Computed values

compound  symmetry  functional  N(E_F) [per eV per atom]
Fe2Pt9In  P4/mmm  r2SCAN  0.68
Sr2PtZn3  Fmmm  r2SCAN  0.45
LiLaPu2N4  Cmcm  r2SCAN  0.038
Sr3Pt4Sn4  I-43m  r2SCAN  0.63
Y4BiAs2Te  P2/m  r²SCAN+rVV10  0.26
MgRhAgIn  F-43m  r2SCAN  0.42
RhAu2Zn8  C2/m  r2SCAN  0.30
HfMoCu  P4/nmm  r2SCAN  0.42